Computed values

Q: What does ωB97M-V//ωB97X-D3(BJ) give for gaseous Mo(CH3N(CH3)NH)(N(CH3)2)3?
A: The energy of the triplet relative to the singlet is 19.6 kJ/mol.

Task: estimate the HSE06 on r2SCAN+rVV10 geometries result for a Pca2_1 Hf<sub>0.5</sub>Zr<sub>0.5</sub>O<sub>2</sub> (001) slab in vacuum (6 cation layers) (polar axis c, Hf and Zr in alternate planes, with 1 HF taken up on each face per 26 Å² cell, faces named by its polarization as cut) (remark: not checked against measurements; the film left that phase as it relaxed, and what it became depends on the search).
Answer: excess energy per surface area (mean of both faces, relative to the crystal and free HF at 0 K) -0.014 J/m² and energy relative to the bulk monoclinic (P21/c) phase and free HF at 0 K 63.3 meV per cation

Task: estimate the r2SCAN+rVV10//rev-vdW-DF2 result for monatomic hydrogen adsorbed on the Si-terminated (112) facet of tetragonal-phase WSi<sub>2</sub> after adsorption of 16.9 fluorine atoms per square nanometer (1.24 nm² cell) (remark: the same calculation in rev-vdW-DF2 missed its lab check on clean surfaces; the surface itself rearranges; the layer rearranges into a lower form than its reference; the layer has a lower arrangement that the search missed; may include a further rebuilding of the surface).
Answer: formation energy (against H2(g)) -0.45 eV and change in adsorption energy from the clean surface (positive if weaker) 0.23 eV

Q: What does LAK on r2SCAN geometries give for an In atom (bonded to 5 O and 1 H; to 6 O without the defect; 2.05 Å from the defect) at an O vacancy with one H 2.5 Å away (charge -1; as H on metal; the missing O was bonded to 2 In, 1 Ga and 1 Zn; the metals nearest to the vacant site are In at 1.6 Å, Ga at 1.7 Å, Zn at 2.3 Å, In at 2.6 Å and In at 3.5 Å) in amorphous In-Ga-Zn oxide (In:Ga:Zn = 2:3:1) (remark: such values missed their lab check, which had only other elements; a learned potential made the glass; metals trap two of the electrons, and in HSE06 such forms are almost never as stable as charge +1)?
A: The quadrupole coupling C_Q of ¹¹⁵In is -243 MHz.

Q: What does r2SCAN on HSE06 geometries give for La on Hf's site next to Nb on Hf's site in monoclinic HfO2 (P21/c) (charge -1, spin 1/2, about C1 symmetry, nucleus: O with 3 Hf at 2.07 to 2.32 Å, 1 Nb at 2.27 Å and 1 O at 2.37 Å, 2.27 Å from the atom with the most spin) (remark: the sign means little, as η is near 1)?
A: The quadrupole coupling eQVzz/h of ¹⁷O is 1.29 MHz.

Q: What does HSE06 on r2SCAN+rVV10 geometries give for zinc blende AlN co-doped with 12.5% Mg and 12.5% Zr on the cation sites (stress-free, one quasi-random Al36Mg6Zr6N48 cell) (remark: this method missed its lab check)?
A: The calculated band gap (counting any defect levels) is 3.22 eV.

Task: estimate the ωB97M-V/SMD//B3LYP-D4 result for Ge–Si bond cleavage in GeH<sub>2</sub>(SiH<sub>3</sub>)-SiH<sub>3</sub> (a cluster model of SiGe) by HF<sub>2</sub>⁻ in aqueous solution (6 further explicit waters, etchant at 1 mol/L, direct path with no adduct) (remark: this method missed its lab check).
Answer: electronic energy of the reactant complex relative to the separated reactants -17.9 kJ/mol, electronic energy of the transition state relative to the separated reactants (Si-F forms, Ge-F forms, Ge-Si breaks and H transfer) 124.8 kJ/mol and electronic energy of the product complex relative to the separated reactants -25.2 kJ/mol

Task: estimate the PBE0-D3(BJ)/SMD//B3LYP-D4 with 12 explicit outer waters result for the solution-phase equilibrium [Ce(C<sub>2</sub>H<sub>6</sub>O<sub>7</sub>P<sub>2</sub>)(OH)(H<sub>2</sub>O)<sub>5</sub>]⁺ ⇄ [Ce(C<sub>2</sub>H<sub>5</sub>O<sub>7</sub>P<sub>2</sub>)(OH)(H<sub>2</sub>O)<sub>4</sub>] + H⁺ + H<sub>2</sub>O (solvent: water) (ligand, in any protonation state: 1-hydroxyethane-1,1-diphosphonate) (remark: the same calculation in ωB97M-V/SMD missed its lab check; the method's mean absolute error on like measurements is 2.2 log units).
Answer: pKa at 25 °C -3.5

Q: What does RPBE on rescaled r2SCAN geometries give for a freestanding 1.1-nm-thick (110)-oriented thin film of Os<sub>2</sub>Al<sub>3</sub> (I4/mmm) (5 atomic layers, 300 K, current along [1-10]) (remark: not checked against measurements)?
A: The ballistic conductance per width (Fermi level shifted by -0.2 eV) is 7.55 G₀/nm, the ballistic conductance per width (Fermi level shifted by -0.1 eV) is 8.61 G₀/nm, the ballistic conductance per width (Fermi level shifted by +0.1 eV) is 6.67 G₀/nm and the ballistic conductance per width (Fermi level shifted by +0.2 eV) is 5.63 G₀/nm.

Task: estimate the r2SCAN+rVV10 result for the ligand transfer F* + Al(CH3)2(OCH3) → OCH3* + AlF(CH3)2, which hands OCH3 to a top Zr atom (originally bonded to 6 F) on (100) surface of β-ZrF<sub>4</sub> (1.54 nm² cell).
Answer: Bader charge of the reacting Zr atom at the transition state 2.84 e, Bader charge of the reacting F atom at the transition state -0.83 e, Bader charge of the reacting Al atom at the transition state 2.46 e and Bader charge of the reacting O atom at the transition state -1.22 e

Q: What does HSE06 on r2SCAN geometries give for an O atom (bonded to 1 In and 3 Zn; 3.57 Å from the defect) at interstitial H (charge +1; as a hydroxyl; nearest metals In at 2.4 Å, In at 2.4 Å, Ga at 2.4 Å, Zn at 2.6 Å and Zn at 3.2 Å) in amorphous InGaZnO_x (In/Ga/Zn molar ratio 3/1/2) (remark: such values missed their lab check; a learned potential made the glass)?
A: The quadrupole coupling C_Q of ¹⁷O is -2.74 MHz.

Q: What does r2SCAN+rVV10 give for an uncharged 180° domain wall in an NbOI2-type monolayer of NbOClBr (Cl above, Br below) (started within a pair of chains, two walls per 2 cells) (remark: not checked against measurements; the wall may be at a saddle, and functionals differ widely)?
A: The wall energy (negative if stripes are preferred) is 0.91 meV/Å and the peak polar displacement between the walls as a share of the uniform layer's is 0.96.